DFT results

Q: What does r²SCAN+rVV10 give for single Fe atom on freestanding graphene with a H-terminated four-atom hole (one C and its three neighbours), one H on each of 6 rim atoms (remark: not checked against measurements)?
A: The penetration barrier through the sheet from the landing site is 1.00 eV.

Task: estimate the r²SCAN-D4/SMD//B3LYP-D4 result for the aqueous reaction H2O + SiH(OH)(AsH2)(SiH3) → Si(OH)2(AsH2)(SiH3) + H2 (undissociated molecules at 1 mol/L in pure water, no explicit solvent) (remark: checked against only a few measurements).
Answer: change in Gibbs energy on reaction at 25 °C -83.0 kJ/mol

Task: estimate the r2SCAN meta-GGA result for Al migration by the vacancy mechanism in Mo (space group Im-3m) (path: the lowest for long-range travel, on Mo's site, paired with a vacancy of Mo).
Answer: activation energy for migration 1.55 eV

Task: estimate the HSE06 (partly with r²SCAN force constants) + T-matrix result for interstitial Fe in BN (space group F-43m) (charge +2) (remark: not checked against measurements; the defect's scattering is probably a little low; a weak resonance can come from the cell's size; from a small supercell, whose images affect the defect strongly; rough, as a distortion around the defect is nearly unstable).
Answer: resonance frequency for phonon scattering 3.3 THz

Q: What does B2GP-PLYP-D3(BJ)//ωB97X-D3(BJ) give for the gas-phase electron-impact dissociative ionization SnF<sub>4</sub> + e⁻ → F⁺ + SnF<sub>3</sub> + 2e⁻ (remark: not checked against measurements)?
A: The thermodynamic threshold energy at 0 K is 21.87 eV.

Task: estimate the r2SCAN meta-GGA result for phosphorus incorporated on the gallium sublattice (P<sub>Ga</sub>) in GaAs (lowest-energy structure taken separately for each charge) (remark: the same atoms are lower as another defect).
Answer: charge-state transition level (+1/0) referenced to the VBM 0.75 eV, pressure coefficient of the (+1/0) transition level relative to the valence band maximum -21 meV/GPa and shift per unit pressure of the (+1/0) trap depth measured from the conduction band edge, E<sub>C</sub> − E<sub>T</sub> 132 meV/GPa

Task: estimate the RPBE//rev-vdW-DF2 result for the reaction CNH2* → CNH* + H* on Hf/N-terminated HfN(100) (remark: the program warned about an electronic state).
Answer: activation energy from the adsorbed reactant 0.67 eV

Task: estimate the dielectric-dependent range-separated hybrid r²SCAN result for Ta-for-Mo substitution in a freestanding 2H-phase MoS<sub>2</sub> monolayer (remark: such values missed their lab check).
Answer: charge-state transition level (+1/0) referenced to the VBM 0.14 eV, charge-state transition level (+1/0) under the CBM 2.61 eV, (+1/0) transition level referenced to vacuum -6.52 eV, charge-state transition level (0/-1) referenced to the VBM 0.97 eV, charge-state transition level (0/-1) under the CBM 1.78 eV and (0/-1) transition level referenced to vacuum -5.68 eV

Q: What does PBEsol ΔSCF on r²SCAN+rVV10 geometries give for a surface Mg atom (bonded to 5 O, and to F of the adsorbate; 2.2 Å below the adsorbate-free surface's top heavy atom) beside reacted CF2 (split into CO (with O from the slab, on Mg) and 2 × F (on Mg)) on clean MgO(100) surface (areal coverage of 0.71 per square nanometer) (remark: its lab check passed, but had no case like this; other products may be lower)?
A: The Mg 2p3/2 CLS relative to the substrate component is 0.30 eV.

Q: What does r²SCAN+rVV10 with HSE06 band edges give for interstitial Ru in alpha-GeTe (space group R3m) (remark: a lower state may be missing; a further charge may be stable; this method missed its lab check)?
A: The highest stable charge state is 1 e.

Task: estimate the ωB97M-V//ωB97X-D3(BJ) result for the gas-phase dissociation InMe2F⁺ → InMe2 + F⁺ (remark: not checked against measurements).
Answer: dissociation energy at 0 K 13.55 eV

Q: What does rev-vdW-DF2 give for Ru(dmbd) adsorbed on Ru(10-11) (dmbd: 2,3-dimethylbutadiene)?
A: The shortest adsorbate-surface Ru-Ru bond length is 2.38 Å, the nearest surface Ru distance from adsorbate C is 2.21 Å, the maximum C-C bond length within the adsorbate is 1.52 Å and the internal Ru-C bond length of the adsorbate is 2.11 Å.

Q: What does r²SCAN on HSE06 geometries give for N on O's site next to interstitial H in monoclinic ZrO2 (space group P21/c) (charge -1, spin 1/2, on the O site with 3 Zr at a mean 2.09 Å, about C1 symmetry, nucleus: Zr with 7 O at 2.03 to 2.30 Å, 3.97 Å from the atom with the most spin) (remark: hardly checked against measurements for such a metal; this charge is never the stable one; much of the isotropic part may be the PAW potential's error; the isotropic part is numerically unsure by about 3 MHz; the orbital term is left out, and may be large; the isotropic part lacks core polarization; in a test radical the isotropic part was over 25% off the all-electron value)?
A: The ⁹¹Zr isotropic hyperfine coupling constant is 5.61 MHz.

Q: What does r2SCAN meta-GGA give for the Σ65 (11 3 0)[001] symmetric tilt grain boundary in bcc Ta?
A: The radius of the largest interstitial hole, to the nearest nucleus is 2.34 Å.

Q: What does DFT (PBEsol) give for polar orthorhombic (Pca21) HfO<sub>2</sub> with Sn on 25% of the cation sites (fully relaxed, single Hf<sub>24</sub>Sn<sub>8</sub>O<sub>64</sub> SQS) (remark: not checked against measurements)?
A: The lattice parameter a is 5.268 Å, the lattice constant b is 5.013 Å and the cell parameter c is 5.062 Å.

Task: estimate the harmonic transition-state theory on optB88-vdW//rev-vdW-DF2 result for the reaction Al(C2H5)3* + ScCl3* → Al(C2H5)3Cl* + ScCl2* on Al/Sc-terminated Al3Sc(111) (remark: the same calculation in rev-vdW-DF2 missed its lab check on barriers; the saddle is only one stage's, and another may be higher; DFT didn't follow the whole path).
Answer: log10 k<sub>fwd</sub> (s⁻¹ per site, unit coverages) at 200 °C -3.0, log10 k<sub>fwd</sub> (s⁻¹ per site, unit coverages) at 300 °C -0.4, log10 k<sub>fwd</sub> (s⁻¹ per site, unit coverages) at 400 °C 1.4 and log10 of the site-normalized backward rate constant in s⁻¹ at unit coverages, 300 °C 8.6